DFT results

We ran GGA-PBE on Co2Ni2SiGe3 (Pm) (1 + 1 superlattice) and found that its mean interatomic distance between nickel and its 10 nearest neighbouring atoms is 2.570 Å and its mean interatomic distance between cobalt and its 10 nearest neighbouring atoms is 2.544 Å.
We ran GGA-PBE on Co₂GeNi₂Si₃ (Pm) (1/1 SL) and found that its mean interatomic distance between nickel and its 10 nearest neighbouring atoms is 2.527 Å and its mean interatomic distance between cobalt and its 10 nearest neighbouring atoms is 2.503 Å.
We ran GGA-PBEsol on Ni4GeSi3 (Pm) and found that its mean interatomic distance between nickel and its 10 nearest neighbouring atoms is 2.483 Å.